Formula & Space group & System & Theory & Result \\
\hline
MoS2 & - & Cl substituting for S in a sheet, 7.14% Cl & DFT-PBEsol & total spin moment m$_s$ of the cell 1 μ_B; highest spin magnetic moment among all atomic sites 0.225 μ_B \\
Cd$_4$S$_3$Te & Pmm2 & - & PW91 & average electron effective mass 0.08 m0 \\